Pd4 Y3 (#148), neutral V<sub>Pd</sub> (site 2 of 3), supercell size: 28 atoms by r2SCAN -> density of states within about 0.4 eV of the Fermi level 0.535 states/eV per atom
S4 Se2 W3 (#8) by rev-vdW-DF2 -> computed smallest direct gap 1.704 eV
C1 Hf1 N1 Zr1 (#156), W<sub>Zr</sub>, with 25% tungsten by PBE -> lattice constant a 3.182 Å, lattice constant c 5.496 Å, mean distance from the doped site to its 6 nearest neighbours 2.234 Å, change in volume per atom -2.840 %
As2 In4 P1 Sb1 (#65) by PBEsol -> density of states within about 0.4 eV of the Fermi level 0.476 states/eV per atom
La1 Se1 (#71) by PBEsol -> lattice constant a 4.247 Å, lattice constant b 4.264 Å, lattice constant c 6.021 Å, density 6.636 g/cm³, mean distance to the nearest neighbour 3.009 Å, mean distance from La to its 6 nearest neighbours 3.010 Å
ordered Hg<sub>0.5</sub>Zn<sub>0.5</sub>Se(11-20) slab (#160), thickness t = 4.2 Å by PBE -> ionization potential 5.7 eV
S1 Si1 Zr1 (#129), neutral V<sub>S</sub>, supercell size: 24 atoms by r2SCAN -> mean outward shift of the defect site's first shell of neighbours 0.020 Å, largest shift of a host atom 0.058 Å
2H-AlP(10-10) slab, thickness t = 13.4 Å by r2SCAN -> ionization potential 5.9 eV
S2 Se2 Ti1 Zr1 (#6), freestanding sheet, 1L by PBE+D3(BJ) -> cleavage energy 0.5 J/m²
ordered Ga<sub>0.2</sub>Al<sub>0.8</sub>P(100) slab (#82), thickness t = 17.3 Å by HSE06@PBE -> computed smallest direct gap 1.797 eV
Ni3 Sn2(001) slab (#62), thickness t = 12.3 Å by PW91 -> work function 4.4 eV
Cl1 I1 In8 La6 (#87) by WC (remark: doubtful: it includes the strain energy of another functional's geometry) -> energy of mixing from La3In4Cl and La3In4I in the I4/mcm structure -8.922 meV/atom